CsInP$_{2}$S$_{7}$ [C2, monoclinic] by a calculation of effective masses (r2SCAN on HSE06's structure, without spin-orbit coupling) -> conduction-band density of states effective mass 3.82 m_0, density of states effective mass of holes m$_{dh}$ 2.83 m_0, average effective mass of holes 2.33 m_0, minimum interband spacing to the next-higher band over near-edge electron states 0.56 eV, smallest principal value of the conduction-band effective mass tensor 0.97 m_0, largest principal value of the conduction-band effective mass tensor 14.49 m_0